First-principles data

DFT-r2SCAN gives Al on Hf's site next to Lu on Hf's site in monoclinic HfO2 (P21/c) (charge -2) a Bader charge of O (one atom 0.8 Å from the defect's centre) of -1.45 e, a Bader charge of O (one atom 2.2 Å from the defect's centre) of -1.38 e, a Bader charge of O (mean over 2 atoms 2.4 Å from the defect's centre) of -1.39 e, a Bader charge of Hf (one atom 2.8 Å from the defect's centre) of 2.64 e, a Bader charge of Hf (one atom 3.0 Å from the defect's centre) of 2.65 e and a Bader charge of O (mean over 2 atoms 3.0 Å from the defect's centre) of -1.33 e.
r2SCAN on r2SCAN+rVV10 geometries gives an O atom (in C7H9MgO3; bonded to C and O; one of 2 alike) of the adsorbed product of the step O-Mg(EtCp)* + O3 → O-Mg(EtCpO3)* (earlier: Mg(EtCp)2 binds at O-H and loses EtCp as EtCpH) on α-cristobalite SiO2(101) with 4.9 single silanols per nm² (coverage 0.61 per nm²) (remark: the product may have lower forms) a Bader charge of O (ground state) of -0.55 e and a range of the initial-state O 1s shifts over the like atoms (highest less lowest) of 0.06 eV.